Ba2MgAl7 (space group P-4m2, #115); PBEsol; N(E) within ~0.4 eV of EF: 0.301 states/eV per atom
tetragonal YC2, germanium dopant on a carbon site, site fraction 1/16; LDA; N(E) within ~0.4 eV of EF: 0.270 states/eV per atom